Simulation summary

With r2SCAN+rVV10, we obtain for ScSbO4 in P-421m, tetragonal a computed electronic band gap of 2.82 eV.